MoC (P-6m2), In on C's site, rich limits set by the pure elements or spontaneous vacancies, ignoring other compounds by r2SCAN (remark: not checked against measurements) -> dissolution energy of In from bulk In (Mo-rich) 8.92 eV, dissolution energy of In from bulk In (C-rich) 9.35 eV
third transition state in the aqueous oxidation of the Ge-Si bond of GeH2(OH)-SiH3 (a cluster model of SiGe) by H2O2 with HCl, 3 further explicit waters, etchant at 1 mol/L, its parts already together, multistep oxidation; at this point: Ge-O forms, O-O breaks and H transfer by B3LYP-D4/C-PCM -> internuclear distance of the scissile Ge–Si bond to the leaving group 3.043 Å, modulus of the imaginary frequency ω_i 321 cm⁻¹, length of the forming Ge–O bond 2.542 Å, angle between the incoming and leaving groups at the reaction center 34 °
sinoite (disilicon dinitride oxide), Ge atom occupying a Si lattice site (Ge_Si), total magnetic moment 0 μB for q = 0 and 1 μB for q = -1 by r2SCAN (remark: one charge is never the lowest (negative U); such energies were too low in their lab check) -> vertical photoionisation energy for electron release from charge state -1 2.63 eV, vertical emission energy for radiative hole capture at charge state -1 3.00 eV
Al2O3 (amorphous, 7.2 surface F per nm²), C atom (bonded to 3 H and C) of intact adsorbed Pt(MeCp)Me3, coverage 0.90 × 10¹⁴ cm⁻² by r2SCAN ΔSCF on r2SCAN+rVV10 geometries (remark: its lab check passed, but had no case like this; one small patch, and a learned potential made the glass; the surface is metastable, as it has a lower form) -> C 1s core-level binding energy (CLBE, from the surface's pre-adsorption vacuum level, aligned to one measured peak) 291.00 eV
isolated Mo(ads) on biaxially strained Al(111) (ε = −3%, compressive) by transition-state theory on RPBE (remark: not checked against measurements; the adatom is metastable, as it's lower once it enters or rearranges the surface; functionals disagree on its spin; the prefactor is assumed, and may be tenfold off) -> adatom hop rate per path along the easy diffusion direction at 25 °C 2.9e+07 s⁻¹, adatom hop rate per path along the easy diffusion direction at 100 °C 4.3e+08 s⁻¹, adatom hop rate per path along the easy diffusion direction at 250 °C 1e+10 s⁻¹, adatom hop rate per path along the easy diffusion direction at 400 °C 6.1e+10 s⁻¹
sublimation Ag4(C6H14PSSe)4(s) → Ag4(C6H14PSSe)4(g) (C6H14PSSe has SMILES CC(C)P(=S)([Se-])C(C)C), type: molecular crystal, space group: P21/c, Z (primitive): 4, model: ordered (actual crystal disordered) by PBE0-D4//rev-vdW-DF2 (remark: the same calculation in rev-vdW-DF2 missed its lab check on differences between like compounds) -> sublimation energy at 0 K without ZPE 227.5 kJ mol⁻¹, Δ_subH at 298 K (approximated by static Δ_subE − 2RT) 222.5 kJ mol⁻¹, D4 dispersion contribution to the static sublimation energy 264.1 kJ mol⁻¹
beta-gallium sesquioxide, N-H pair (N_O–H_i), O site surrounded by 3 Ga atoms averaging 1.91 Å away, m_tot(q = +3) = 1 μB, m_tot(q = +2) = 0 μB, q = +2 not in its ground-state configuration by HSE06 (remark: the pair isn't bound at some charges; such values missed their lab check) -> photoluminescence linewidth at 0 K for recombination of a conduction-band electron with the defect in charge state +3 0.52 eV
Ge (Fd-3m) doped with 0.781 at.% substitutional V (3.4×10²⁰ cm⁻³), periodically doped with neutral impurities, r2SCAN cell parameters from before doping, excluding SOC, CB edge read at the L point by TASK on r2SCAN geometries (remark: not checked against measurements) -> number of delocalised holes introduced per dopant 1
GaN(10-10), with one OH on each top Ga and one H on each top N, after adsorbing 6.1 HCl per nm², 0.99 nm² cell by HSE06//r2SCAN+rVV10 (remark: a rebuilt layer, which a real surface needn't reach) -> valence-band maximum (VBM) of the upper half-slab on the absolute vacuum scale -7.88 eV, LUMO energy of the top half of the slab with respect to the vacuum level -4.38 eV
N_O near the SiO2/GaN polar-face interfaces, 6.0 Å into amorphous SiO2 from interface 2 (N face, (000-1), of GaN), site bonded to 2 Si by HSE06 (remark: one site in one model; this method missed its lab check) -> defect transition level (0/-1) above E_V of GaN 2.84 eV, thermodynamic transition level (0/-1), energy below the conduction band edge of GaN 0.37 eV, E_t − E_v (0/-1), a-SiO2 3.87 eV, E_CBM(a-SiO2) − ε(0/-1) 3.61 eV
adsorbate-free W (110) facet, surface W atom (bonded to 10 W, and to N of the adsorbate; 0.1 Å above the adsorbate-free surface's top heavy atom) beside intact adsorbed trimethyl(pyrrolidino)silane, coverage 0.88 × 10¹⁴ cm⁻² by PBEsol ΔSCF on r2SCAN+rVV10 geometries (remark: its lab check passed, but had no case like this) -> W 4f7/2 BE (vs. E_F, one-point calibration to experiment) 31.36 eV, W 4f7/2 binding energy shift relative to the substrate peak -0.03 eV
interstitial C close to the interfaces between SiO2 and both polar basal faces of 4H-SiC (model 3), d = 4.9 Å into a-SiO2, interface 1 (4H-SiC Si face, (0001)), 1O+1Si bonded at charge +2, 1O+2Si bonded at charge -1 by r2SCAN (remark: one site in one model; shallow levels aren't counted; includes a wider rearrangement of the stack) -> favoured charge state with the Fermi energy at the 4H-SiC VBM 0.00 e, stable charge state for E_F at the 4H-SiC conduction band minimum -1 e